Simulation summary

* 3C-SiC (space group F-43m), tantalum interstitial (Ta$_{\mathrm{i}}$), in the q = +3 charge state: r²SCAN minimum tantalum–carbon separation r$_{min}$ 1.88 Å, k$_{stretch}$(Ta–C) for the nearest C 29.1 eV/Å², d(Ta–Si) for the 2 closest Si atoms 2.25 Å, Ta–Si stretching force constant for the 2 nearest Si neighbors 20.8 eV/Å², distance from Ta to each of its 2nd to 5th closest C neighbours 2.30 Å, k$_{stretch}$(Ta–C) for the 2nd–5th closest C atoms to Ta 6.1 eV/Å²